CoAl (cobalt aluminide) (Pm-3m), stretched along [100] with all other stress components relaxed to a constant 4 GPa hydrostatic pressure, stress and strain in excess of their hydrostatic values by r²SCAN (remark: run without spin, though a magnetic state lies lower at the highest stress; past the first instability in r2SCAN) => strain enthalpy (at 42.5% tensile strain) 589.8 meV/atom, strain enthalpy (at 45% tensile strain) 649.6 meV/atom, strain enthalpy (at 47.5% tensile strain) 712.1 meV/atom, strain enthalpy (at 50% tensile strain) 777.0 meV/atom, strain enthalpy (at 52.5% tensile strain) 843.7 meV/atom, strain enthalpy (at 55% tensile strain) 912.1 meV/atom
GaSb (gallium antimonide) (F-43m), shear plane (111), shear direction [11-2], constant isotropic confining pressure 8 GPa, all other stresses relaxed, stress and strain zeroed after pressurization by r²SCAN => strain enthalpy (at 1.4% shear strain) 0.5 meV/atom, strain enthalpy (at 3.5% shear strain) 2.8 meV/atom, strain enthalpy (at 7% shear strain) 10.9 meV/atom, strain enthalpy (at 10.5% shear strain) 23.3 meV/atom, strain enthalpy (at 14% shear strain) 39.0 meV/atom, strain enthalpy (at 17.5% shear strain) 56.9 meV/atom